Simulation summary

| compound | symmetry | method | remark | result |
|---|---|---|---|---|
| Cu4 Hf3 Sn4 | I-42m | r2SCAN | metallic, and in good metals electrons carry most of the heat | Pugh's ductility index (B/G) 1.76; compressional wave velocity 4.46 km/s; speed of sound (transverse waves) 2.54 km/s; average sound velocity 2.82 km/s; Debye temperature (ΘD) 305 K; minimum lattice contribution to the thermal conductivity 0.70 W/m·K |
| B2 La1 Pt8 Sr1 | P6/mmm | r2SCAN | - | real part ε1 of the complex permittivity for 633 nm light -3.8; imaginary part of the dielectric function at 633 nm 25 |
| As1 Ge5 La8 | I-4 | r2SCAN | - | single-crystal elastic constant C16 -0.7 GPa |
| Al1 B1 Li2 S4 | I-4 | HSE06 | - | calculated min. direct gap 4.07 eV; calculated band gap with SOC 4.06 eV |